Simulation summary

[r²SCAN+U, with Ho³⁺ and U = 5 eV] Ba3Ho4O9 [No. 146], U: 5, valence: 3: r2SCAN+U bandgap with 4f electrons treated as valence = 4.05 eV
[r²SCAN+U, with Eu²⁺ and U = 5 eV] LaEuOF3 [No. 129]: r2SCAN+U bandgap with 4f electrons treated as valence = 2.77 eV
[r²SCAN+U, with Eu²⁺ and U = 5 eV] Eu3(BO3)(PO4) [No. 160]: r2SCAN+U bandgap with 4f electrons treated as valence = 1.41 eV
[r²SCAN+U, with Eu²⁺ and U = 5 eV] Ca3EuO4 [Pm-3m]: r2SCAN+U bandgap with 4f electrons treated as valence = 0.91 eV
[r²SCAN+U, with Yb³⁺ and U = 5 eV] Ba2YbReO6 [No. 225], U: 5, valence: 3: r2SCAN+U bandgap with 4f electrons treated as valence = 0.00 eV
[r²SCAN+U, with Eu²⁺ and U = 5 eV] EuB2O3F2 [Pnc2]: r2SCAN+U bandgap with 4f electrons treated as valence = 5.16 eV